Calculated properties

r²SCAN run on amorphous InGaZnO4 of low density (5.24 g/cm³), 13 O atoms (those within 4 Å of the defect) at an O vacancy (charge +2; the missing O was bonded to 2 In and 1 Zn; nearest metals In at 2.0 Å, In at 2.1 Å, Zn at 2.3 Å, Ga at 3.1 Å and Zn at 3.2 Å) (remark: not checked against measurements; a learned potential made the glass; includes a lasting rearrangement of the glass; without the cell's charged background, about 0.2 eV higher per unit of positive charge) finished: mean initial-state O 1s binding-energy shift (relative to the same atoms without the defect) = 0.40 eV